When C4H7AgN2O3 [C2221] is calculated with r2SCAN+rVV10, the Pugh's ratio B/G is 2.54, the longitudinal wave speed cL is 4.31 km/s, the transverse speed of sound is 2.19 km/s, the mean sound velocity vm is 2.45 km/s, the Debye characteristic temperature is 353 K and the minimum lattice thermal conductivity is 1.1 W/(m·K).
When Ba3CaLa2Cu6O13 [Cm, no. 8] is calculated with DFT-r2SCAN, the Pugh's ratio B/G is 2.22, the longitudinal wave speed cL is 5.17 km/s, the transverse speed of sound is 2.74 km/s, the mean sound velocity vm is 3.06 km/s, the Debye characteristic temperature is 376 K and the minimum lattice thermal conductivity is 1.0 W/(m·K).